First-principles data

Calculations on TaNb7C4 [#8] (two dopants in close proximity) with r2SCAN+SOC yield a density of states within about 0.4 eV of the Fermi level of 0.344 states/eV per atom.
With DFT (LDA), we obtain for a substitutional Cd impurity at the Au site (Cd_Au) (next to 2 In, 2 Sb and 2 Sn) in Au4InSnSb2 [#139] (substitution level 1/16) a density of states within about 0.4 eV of the Fermi level of 0.469 states/eV per atom.
With DFT-HSE06, we obtain for the (11-20) surface of La4N2O [R-3m] (7.2 Å film) a work function of 2.49 eV.
Calculations on a neutral H interstitial in Ca6ZrSe8 [Fm-3m] (30-atom cell) with r2SCAN+D3(BJ) (remark: doubtful: the moment doesn't fit the electron count, so bands are partly filled on this k-mesh) yield a calculated widest gap near the Fermi level of 2.113 eV and a calculated gap between filled and empty levels of 0.000 eV.
With DFT-PBEsol, we obtain for the (11-20) surface of Mg4ZnSe5 [R3m] (6.2 Å film) an electron affinity of 3.44 eV.
With r2SCAN+D3(BJ)-ATM, we obtain for Mg3Pt12Ge [#123] a density of states within about 0.4 eV of the Fermi level of 0.660 states/eV per atom.
With HISS, we obtain for a 2D slab of TaSn3S6Se2 [#6] (layer count 2) (remark: doubtful) a work function of 5.47 eV.
Calculations on the (110) surface plane of Y3PdZn2 [#123] (7.5-Å-thick slab) with r2SCAN+SOC (remark: doubtful) yield a density of states within about 0.2 eV of the Fermi level of 0.899 states/eV per atom.